Q: What does CCSD(T)//ωB97X-D3(BJ) give for the dissociative (e,2e) reaction of gas-phase GeH$_{2}$(OH)$_{2}$ leading to neutral GeH(OH)$_{2}$ and the H⁺ ion (remark: not checked against measurements)?
A: The thermochemical threshold energy at 0 K is 17.17 eV.

Task: estimate the CCSD(T)//ωB97X-D3(BJ) result for the gas-phase dissociative ionization e⁻ + TiO(OH) → TiO + OH⁺ + 2 e⁻ (remark: not checked against measurements; some of this molecule's thresholds have a large triples correction).
Answer: thermochemical threshold energy at 0 K 17.62 eV

Task: estimate the B2GP-PLYP-D3(BJ)//ωB97X-D3(BJ) result for the gas-phase ion-pair formation e⁻ + ScCl3(CO) → ScCl3⁻ + CO⁺ + e⁻ (remark: not checked against measurements).
Answer: thermochemical threshold energy at 0 K 12.97 eV

Task: estimate the ωB97M-V//ωB97X-D3(BJ) result for the gas-phase dissociative ionization e⁻ + InH2(NEtMe) → InH(NEtMe) + H⁺ + 2 e⁻ (remark: not checked against measurements).
Answer: thermochemical threshold energy at 0 K 16.53 eV

Q: What does PBE0-D3(BJ)//ωB97X-D3(BJ) give for dissociative electron attachment to gas-phase MgFCl yielding Cl⁻ and MgF (remark: not checked against measurements)?
A: The thermochemical threshold energy at 0 K is 1.08 eV.

Task: estimate the ωB97M-V//ωB97X-D3(BJ) result for the gas-phase dissociative electron attachment e⁻ + SiClI3 → SiClI2 + I⁻ (remark: not checked against measurements).
Answer: thermochemical threshold energy at 0 K -0.06 eV

Q: What does ωB97M-V//ωB97X-D3(BJ) give for the gas-phase dissociative ionization e⁻ + InCl(NMe2)2 → InCl(NMe2)⁺ (as loosely held pieces) + NMe2 + 2 e⁻ (remark: not checked against measurements)?
A: The thermochemical threshold energy at 0 K is 7.53 eV.

Task: estimate the r2SCAN-D4//ωB97X-D3(BJ) result for dissociative ionization of gaseous PtI$_{4}$ by electron impact to give rearranged PtI$_{3}$⁺, neutral I and 2 outgoing electrons (remark: not checked against measurements; a ground state's spin is unsure).
Answer: thermochemical threshold energy at 0 K 10.10 eV

Task: estimate the r2SCAN-D4//ωB97X-D3(BJ) result for the gas-phase ion-pair formation e⁻ + GaEtCl2 → GaCl2⁻ + C2H5⁺ + e⁻ (remark: not checked against measurements).
Answer: thermochemical threshold energy at 0 K 8.11 eV

Q: What does ωB97M-V//ωB97X-D3(BJ) give for the gas-phase dissociative electron attachment e⁻ + GaCl(OMe) → Ga(OMe) + Cl⁻ (remark: not checked against measurements)?
A: The thermochemical threshold energy at 0 K is -1.51 eV.

Task: estimate the CCSD(T)//ωB97X-D3(BJ) result for the gas-phase ion-pair formation e⁻ + AlCl3(CO) → AlCl3⁻ + CO⁺ + e⁻ (remark: not checked against measurements).
Answer: thermochemical threshold energy at 0 K 13.14 eV

Q: What does PBE0-D3(BJ)//ωB97X-D3(BJ) give for dissociative electron attachment to gas-phase InOBr yielding Br⁻ and InO (remark: not checked against measurements)?
A: The thermochemical threshold energy at 0 K is -0.58 eV.